{"compound": "SrCa₂LaSe₄", "space_group": "P2/m, monoclinic", "method": "r²SCAN+rVV10", "Re ε_r at 633 nm wavelength": 2.8, "imaginary permittivity ε″ at 633 nm": 0.69}
{"compound": "Sc₂Mg₂Cu₂AgZn", "space_group": "P4̄m2, tetragonal", "method": "r2SCAN", "Re ε_r at 633 nm wavelength": -5.4, "imaginary permittivity ε″ at 633 nm": 7.6}
{"compound": "Ir5CuZn6", "space_group": "Cmmm", "method": "r2SCAN", "Re ε_r at 633 nm wavelength": -4.3, "imaginary permittivity ε″ at 633 nm": 16}
{"compound": "NiCu", "space_group": "P3̄m1, trigonal", "method": "r2SCAN", "Re ε_r at 633 nm wavelength": -12, "imaginary permittivity ε″ at 633 nm": 20}
{"compound": "Rh₄SnSi₃", "space_group": "Pm, monoclinic", "method": "r2SCAN", "Re ε_r at 633 nm wavelength": 16, "imaginary permittivity ε″ at 633 nm": 18}
{"compound": "BiZr₂O₂", "space_group": "I4/mmm, tetragonal", "method": "r2SCAN", "Re ε_r at 633 nm wavelength": 6.6, "imaginary permittivity ε″ at 633 nm": 9.0}
{"compound": "MgNb₂C", "space_group": "P6₃/mmc, hexagonal", "method": "r2SCAN", "Re ε_r at 633 nm wavelength": 0.47, "imaginary permittivity ε″ at 633 nm": 18}
{"compound": "Hf₃Ti₇Ga₃Sb₃", "space_group": "P6̄2m, hexagonal", "method": "r2SCAN", "Re ε_r at 633 nm wavelength": 0.73, "imaginary permittivity ε″ at 633 nm": 22}
{"compound": "Y₂ScAu₃", "space_group": "P4/mmm, tetragonal", "method": "r2SCAN", "Re ε_r at 633 nm wavelength": -3.4, "imaginary permittivity ε″ at 633 nm": 5.9}
{"compound": "SrAuSi3", "space_group": "I4mm", "method": "r2SCAN", "Re ε_r at 633 nm wavelength": 8.3, "imaginary permittivity ε″ at 633 nm": 22}
{"compound": "MnN", "space_group": "P6₃/mmc, hexagonal", "method": "r2SCAN", "Re ε_r at 633 nm wavelength": 2.2, "imaginary permittivity ε″ at 633 nm": 13}
{"compound": "CsTl₆Bi₂", "space_group": "P4/mmm, tetragonal", "method": "r²SCAN+rVV10", "Re ε_r at 633 nm wavelength": -4.2, "imaginary permittivity ε″ at 633 nm": 25}
{"compound": "Y4RuGe8", "space_group": "Pmm2", "method": "r2SCAN", "Re ε_r at 633 nm wavelength": -0.45, "imaginary permittivity ε″ at 633 nm": 14}
{"compound": "VCrRh2", "space_group": "P4/mmm", "method": "r2SCAN", "Re ε_r at 633 nm wavelength": -9.1, "imaginary permittivity ε″ at 633 nm": 42}
{"compound": "LiIr5Be6", "space_group": "Immm", "method": "r2SCAN", "Re ε_r at 633 nm wavelength": -0.56, "imaginary permittivity ε″ at 633 nm": 16}
{"compound": "CaIn₃Bi₄", "space_group": "C2/m, monoclinic", "method": "r²SCAN+rVV10", "Re ε_r at 633 nm wavelength": -16, "imaginary permittivity ε″ at 633 nm": 28}